Simulation summary

Y2MgAl2 (space group Cmmm, no. 65) | DFT (r2SCAN) (remark: metallic, and in good metals electrons carry most of the heat) | bulk-to-shear modulus ratio: 1.36 | longitudinal elastic wave velocity (vl): 5.70 km s⁻¹ | shear wave velocity: 3.47 km s⁻¹ | Debye-averaged speed of sound: 3.83 km s⁻¹ | TD: 396 K | κL,min: 0.84 W m-1 K-1
BiAs2S4 (space group P1) | r²SCAN + spin-orbit coupling | r2SCAN+SOC band gap: 1.02 eV
HfRhZn11 (space group C2/m, no. 12) | DFT (r2SCAN) | minimum Zn–Zn interatomic distance: 2.51 angstrom | shortest Rh–Zn bond length: 2.52 angstrom | shortest Hf–Zn bond length: 3.02 angstrom
MnPt4Cu3 (space group I4/mmm) | DFT (r2SCAN) | largest sphere-integrated spin magnetic moment: 3.95 Bohr magnetons
Mn2Pd8P (space group Immm) | DFT (r2SCAN) | E_form: -0.41 eV/atom
Ni7AlSn2As2 (space group I4/mmm, no. 139) | DFT (r2SCAN) | N(EF) including spin-orbit coupling: 0.39 per eV per atom
BaIn4Ga2 (space group Cmmm) | DFT (r2SCAN) | optical absorption per unit volume of a small spherical particle in water between 400 and 700 nm: 11 μm²/μm³ | optical absorption per unit volume of a small spherical particle in water between 700 and 1350 nm: 2.6 μm²/μm³
Mn2NiSi (space group F-43m, no. 216) | DFT (r2SCAN) | L* value: 72 | color coordinate a*: -2 | colour coordinate b*: -3 | CIELAB chroma: 4
Al4SnO7 (space group Pmn2_1, no. 31) | DFT (r2SCAN) | O 2p electron count per atom (filled states): 5.2 | occupied O 2p band center relative to the valence band maximum: -3.25 eV
ScZr2Rh (space group P4mm, no. 99) | DFT (r2SCAN) | plasma frequency ωp: 3.71 eV | vF,rms: 3.79 ×10⁵ m/s | figure of merit ρ0λ: 14.3 ×10⁻¹⁶ Ω m² | minimum unscreened plasma frequency: 3.17 eV | maximum Drude plasma frequency: 3.96 eV | product of resistivity and electron mean free path along the most favourable axis: 12.9 ×10⁻¹⁶ Ω m²
ScNi3C (space group Pm-3m, no. 221) | DFT (r2SCAN) | optical absorption per unit volume of a small spherical particle in water between 400 and 700 nm: 13 μm²/μm³ | optical absorption per unit volume of a small spherical particle in water between 700 and 1350 nm: 9.1 μm²/μm³
ordered Na0.5Li1.5Si3 (space group Pnma, no. 62) | DFT (r2SCAN) | minimum Si–Si interatomic distance: 2.37 angstrom | shortest Li–Si bond length: 2.54 angstrom | shortest Na–Li bond length: 3.08 angstrom